Simulation summary

PdRu (P4/mmm), fixed NiRu cell by PBE → Debye temperature derived from elastic moduli 547.6 K
InYAl2N4 (P-42m) by rev-vdW-DF2 → Debye temperature derived from elastic moduli 472.6 K
LiMgH2 (P4/mmm), at 10 GPa by r2SCAN+D3(BJ) → Debye temperature derived from elastic moduli 689.0 K
marcasite-type OsAs2 by RPBE → Debye temperature derived from elastic moduli 410.9 K